Computed values

HSE06 gives the (010) surface of CdZn3Se2Te2 [Cm] (10.5 Å film) a CBM depth below vacuum of 3.57 eV.
HSE06+D3 predicts that a freestanding sheet of monoclinic silicon ditelluride [P2_1/c] (2 ML) has a CBM depth below vacuum of 3.65 eV.
PBEsol+D3 gives a freestanding sheet of ordered BiSbTe1.5Se1.5 a CBM depth below vacuum of 4.74 eV.
LDA gives the (010) surface of HgZn2SSe2 [Cm] (8.0 Å film) a CBM depth below vacuum of 4.59 eV.